{"compound": "amorphous InGaZnO4 (cooled at 3 K/ps)", "system": "O atom (neighbours Ga at 1.84 Å (which has 5 O), Zn at 2.01 Å (4 O), In at 2.13 Å (6 O), In at 2.30 Å (5 O); 3.32 Å from the defect) at an O vacancy holding one H (charge -1; as H on metal; the missing O was bonded to 2 In and 1 Ga; nearest metals Ga at 1.7 Å, In at 1.8 Å, In at 2.2 Å, Ga at 3.3 Å and Zn at 3.5 Å)", "method": "r2SCAN meta-GGA", "remark": "such values missed their lab check; a learned potential made the glass; it may ionize in a larger cell; metals trap two of the electrons, and in HSE06 such forms are almost never as stable as charge +1", "¹⁷O NMR quadrupolar coupling parameter C_Q [MHz]": -2.96, "quadrupolar asymmetry parameter ηQ": 0.36}